Computed values

Crystal & Symmetry & Functional & Bulk modulus [GPa] \\
\hline
molybdic oxide (MoO$_{3}$) & P2/c, no. 13 & r²SCAN+U & 35 \\
Fe5SiB2 & I4/mcm & r2SCAN & 205 \\
Mg$_{2}$NiO$_{3}$ & P-3m1, no. 164 & r2SCAN & 182 \\
LuOF & F-43m & r2SCAN & 170 \\